First-principles data

compound, symmetry, functional, high-frequency dielectric constant with the band gap corrected to the HSE06 value, static dielectric constant with the band gap corrected to the HSE06 value
dimagnesium tricarbide (Mg2C3), C2/m, "PBEsol, with the gap widened to HSE06's", 6.5, 17.0
Cd2K3SbO6, C2/m, "PBEsol, with the gap widened to HSE06's", 3.4, 10.8